Computed values

intermetallic Li₂Rh₂PdZn (space group P4/mmm, no. 123); r2SCAN; net moment 0.00 μB per atom
Li11Hf10O12N9 (space group Immm); HSE06; volume 10.2 Å³ per atom